Simulation summary

compound, space group, system, theory, remark, volume per atom [Å³ per atom]
W6PtRh, #123, -2% uniaxial strain along [001], PET-OMat-S (machine-learned potential), -, 15.7
MnZnCd2In3, #12, -, HSE, -, 23.2
Al8GaSi, #1, -, PET-OMAD-S (machine-learned potential), doubtful, 16.0
Fe7Sn7F34, C2/m, -, LDA+U, not the ground state, 12.8